Calculations on HfFeB₂ (#62) with r2SCAN yield a theoretical band gap of 0.00 eV.

With r2SCAN+rVV10, we obtain for SrAc₂S₄ (#122) a nearest neighbours (Ac–S) of 3.01 Å and a nearest neighbours (Sr–S) of 3.03 Å.

Calculations on Ca₂AtBr₃ (#166) with r2SCAN+rVV10 yield an electron density of states mass of 0.63 m_e, an effective density of conduction states at 300 K of 1.2e+19 per cm³, a distance to the next conduction band of 0.24 eV, a hole mass of 1.4 m_e, a hole density of states mass of 1.4 m_e and an effective density of valence states at 300 K of 4.2e+19 per cm³.

Calculations on HfF₄ (#14) with r2SCAN yield a theoretical least direct gap with spin-orbit coupling of 7.11 eV.

With r2SCAN, we obtain for MnPt₂Au (#139) an absorption of a small sphere in water (400 to 700 nm) of 12 μm²/μm³ and an absorption of a small sphere in water (700 to 1350 nm) of 4.0 μm²/μm³.

With r2SCAN+U, we obtain for CoTiWO6 (P-31c) a mean Bader basin volume (Co) of 9.6 Å³, a mean Bader basin volume (Ti) of 6.8 Å³, a mean Bader basin volume (W) of 8.5 Å³ and a mean Bader basin volume (O) of 12.3 Å³.

Calculations on Mg₃Ga₁₃ (#38) with r2SCAN yield a reflectance (450 nm) of 90 %, a reflectance (550 nm) of 90 %, a reflectance (633 nm) of 90 % and a reflectance (650 nm) of 90 %.

With r2SCAN, we obtain for Sc₆FeBi₂ (#189) a states at the Fermi level per eV per atom of its element (Sc 3d) of 0.79, a states at the Fermi level per eV per atom of its element (Fe 3d) of 0.25, a states at the Fermi level per eV per atom of its element (Bi 6s) of 0.007 and a states at the Fermi level per eV per atom of its element (Bi 6p) of 0.084.